Calculated properties

1. amorphous InGaZnO4 (cooled at 270 K/ps), Zn atom (neighbours O at 1.91 and 1.96 Å; H at 1.55 Å; nearest metal Zn at 3.03 Å; 1.55 Å from the defect) at interstitial H (charge -1; as H on metal; nearest metals Zn at 1.6 Å, Ga at 2.4 Å, Ga at 2.6 Å, Zn at 3.3 Å and Zn at 3.4 Å): r²SCAN (remark: such values missed their lab check; a learned potential made the glass; usually not the lowest form at this charge; includes a lasting rearrangement of the glass) electric quadrupole interaction constant C_Q(⁶⁷Zn) 48.6 MHz, EFG asymmetry parameter η 0.67